Simulation summary

When interstitial H in a-InGaZnO4 at a reduced density of 5.53 g/cm³ (29 sampled sites that can trap electrons, Fermi level at the conduction band minimum) is calculated with HSE06 (relaxed in HSE06) (remark: a learned potential made the glass), the fraction of sites where charge state +1 has the lowest formation energy is 97 % and the fraction of sites where charge state -1 has the lowest formation energy is 3 %.

When a V_O filled by one H in amorphous In-Ga-O, In:Ga = 2:1 (17 sampled sites that can trap electrons, Fermi level at the conduction band minimum) is calculated with HSE06 hybrid DFT (remark: a learned potential made the glass; not checked against measurements), the fraction of sites where charge state +1 has the lowest formation energy is 100 %.

We ran r2SCAN meta-GGA on H interstitial in amorphous In-Ga-O (In:Ga = 1:1) (32 sampled sites that can trap electrons, Fermi level at the conduction band minimum) (remark: a learned potential made the glass) and found that its fraction of sites where charge state +1 has the lowest formation energy is 100 %.

When interstitial H in amorphous In-Ga-Zn oxide (In:Ga:Zn = 4:1:1) (28 sampled sites that can trap electrons, Fermi level at the conduction band minimum) is calculated with HSE06 hybrid DFT (remark: a learned potential made the glass), the fraction of sites where charge state +1 has the lowest formation energy is 100 %.

We ran DD-PBE0 on hydrogen-occupied oxygen vacancy (one H) in a-In-Ga-Zn-O, metal atomic ratio In:Ga:Zn = 3:2:1 (23 sampled sites that can trap electrons, Fermi level at the conduction band minimum) (remark: a learned potential made the glass; not checked against measurements) and found that its fraction of sites where charge state +1 has the lowest formation energy is 100 %.

We ran r2SCAN meta-GGA on H interstitial in amorphous Ga-Zn-O (Ga:Zn = 5:1) (32 sampled sites that can trap electrons, Fermi level at the conduction band minimum) (remark: a learned potential made the glass) and found that its fraction of sites where charge state +1 has the lowest formation energy is 100 %.

We ran HSE06 hybrid DFT on H at an interstitial site in amorphous In-Ga-Zn oxide (In:Ga:Zn = 3:1:1 at. ratio) (32 sampled sites that can trap electrons, Fermi level at the conduction band minimum) (remark: a learned potential made the glass) and found that its fraction of sites where charge state +1 has the lowest formation energy is 100 %.

When an O vacancy holding one H in amorphous In-Zn oxide (In:Zn = 1:3) (19 sampled sites that can trap electrons, Fermi level at the conduction band minimum) is calculated with HSE06 (relaxed in HSE06) (remark: a learned potential made the glass; not checked against measurements), the fraction of sites where charge state +1 has the lowest formation energy is 100 %.

When H at an interstitial site in amorphous In-Ga-Zn oxide (In:Ga:Zn = 2:1:3 at. ratio) (26 sampled sites that can trap electrons, Fermi level at the conduction band minimum) is calculated with HSE06 (relaxed in HSE06) (remark: a learned potential made the glass), the fraction of sites where charge state +1 has the lowest formation energy is 100 %.

We ran HSE06 hybrid DFT on hydrogen-occupied oxygen vacancy (one H) in a-In-Ga-Zn-O, metal atomic ratio In:Ga:Zn = 2:1:2 (19 sampled sites that can trap electrons, Fermi level at the conduction band minimum) (remark: a learned potential made the glass; not checked against measurements) and found that its fraction of sites where charge state +1 has the lowest formation energy is 100 %.

When H_i in a-Ga2O3 (32 sampled sites that can trap electrons, Fermi level at the conduction band minimum) is calculated with HSE06 hybrid DFT (remark: a learned potential made the glass), the fraction of sites where charge state +1 has the lowest formation energy is 62 % and the fraction of sites where charge state -1 has the lowest formation energy is 38 %.

When V_OH defect (one H inside an O vacancy) in amorphous In2O3 (8 sampled sites that can trap electrons, Fermi level at the conduction band minimum) is calculated with HISS (remark: a learned potential made the glass; not checked against measurements), the fraction of sites where charge state +1 has the lowest formation energy is 100 %.

When H at an interstitial site in amorphous In-Ga-Zn oxide (In:Ga:Zn = 2:3:1 at. ratio) (32 sampled sites that can trap electrons, Fermi level at the conduction band minimum) is calculated with HSE06 hybrid DFT (remark: a learned potential made the glass), the fraction of sites where charge state +1 has the lowest formation energy is 100 %.

We ran HISS on a V_O filled by one H in amorphous Ga-Zn-O, Ga:Zn = 1:2 (21 sampled sites that can trap electrons, Fermi level at the conduction band minimum) (remark: a learned potential made the glass; not checked against measurements) and found that its fraction of sites where charge state +1 has the lowest formation energy is 62 % and its fraction of sites where charge state -1 has the lowest formation energy is 38 %.

We ran r2SCAN meta-GGA on hydrogen-occupied oxygen vacancy (one H) in a-In-Ga-Zn-O, metal atomic ratio In:Ga:Zn = 5:1:6 (20 sampled sites that can trap electrons, Fermi level at the conduction band minimum) (remark: a learned potential made the glass; not checked against measurements) and found that its fraction of sites where charge state +1 has the lowest formation energy is 100 %.

We ran DD-PBE0 on hydrogen-occupied oxygen vacancy (one H) in a-In-Sn-Zn-O, metal atomic ratio In:Sn:Zn = 3:1:2 (11 sampled sites that can trap electrons, Fermi level at the conduction band minimum) (remark: a learned potential made the glass; not checked against measurements) and found that its fraction of sites where charge state +1 has the lowest formation energy is 100 %.

We ran HISS on H at an interstitial site in amorphous In-Ga-Zn oxide (In:Ga:Zn = 3:1:2 at. ratio) (28 sampled sites that can trap electrons, Fermi level at the conduction band minimum) (remark: a learned potential made the glass) and found that its fraction of sites where charge state +1 has the lowest formation energy is 100 %.

When H at an interstitial site in amorphous In-Ga-Zn oxide (In:Ga:Zn = 2:1:1 at. ratio) (32 sampled sites that can trap electrons, Fermi level at the conduction band minimum) is calculated with DD-PBE0 (remark: a learned potential made the glass), the fraction of sites where charge state +1 has the lowest formation energy is 91 % and the fraction of sites where charge state -1 has the lowest formation energy is 9 %.

When a V_O filled by one H in amorphous In-Zn-O, In:Zn = 2:1 (18 sampled sites that can trap electrons, Fermi level at the conduction band minimum) is calculated with HSE06 hybrid DFT (remark: a learned potential made the glass; not checked against measurements), the fraction of sites where charge state +1 has the lowest formation energy is 100 %.

We ran HSE06 hybrid DFT on H at an interstitial site in amorphous In-Ga-Zn oxide (In:Ga:Zn = 1:1:2 at. ratio) (32 sampled sites that can trap electrons, Fermi level at the conduction band minimum) (remark: a learned potential made the glass) and found that its fraction of sites where charge state +1 has the lowest formation energy is 100 %.